First-principles data

According to rev-vdW-DF2, the reaction CH3N(CH)CH2CN(CH2)CH3* → CH3N(CH)CH2CN(CH)CH3* + H* on Co(0001) (remark: the program warned about an electronic state) has a C–H distance in the transition state, breaking bond of 1.62 Å, a magnitude of the imaginary frequency at the transition state in the rigid-slab approximation of 820 cm-1, a q_Bader(ads) at the TS of -1.02 e and a ΔZPE‡ (forward) of -0.10 eV.
According to transition-state theory with Eckart tunneling on PW6B95-D3(BJ)//ωB97X-D3(BJ), the gas-phase reaction Si(CH3)3(N(CH3)2) + Si(OH)2(OSiH3)2 → Si(CH3)3(OSi(OH)(OSiH3)2) + HN(CH3)2 (second reactant: a molecular model of a geminal silanol; surface modeled: silica) (remark: not checked against measurements) has a base-10 logarithm of the limiting high-pressure rate constant k∞ in cm³ molecule⁻¹ s⁻¹ at 100 °C of -21.3, a base-10 logarithm of the limiting high-pressure rate constant k∞ in cm³ molecule⁻¹ s⁻¹ at 200 °C of -20.6, a base-10 logarithm of the limiting high-pressure rate constant k∞ in cm³ molecule⁻¹ s⁻¹ at 300 °C of -20.1 and a base-10 logarithm of the limiting high-pressure rate constant k∞ in cm³ molecule⁻¹ s⁻¹ at 400 °C of -19.8.
At the HSE06 on r2SCAN geometries level, an O atom (bonded to 2 In and 2 Ga at 1.89 to 2.31 Å) in am-InGaZnO4 (defect-free quenched configuration #2) (remark: such values missed their lab check; a learned potential made the glass) shows an oxygen-17 quadrupolar coupling C_Q of -2.44 MHz.
At the a collision-limit estimate on ωB97M(2)//PBE0-D3(BJ) with Lindemann falloff level, the gas-phase reaction Al(CH3)I2 → Al(CH3)I + I (remark: not checked against measurements) shows a log10 of the upper limit to the rate constant in s⁻¹ at 300 °C in 100 Pa of N2 of -14.4.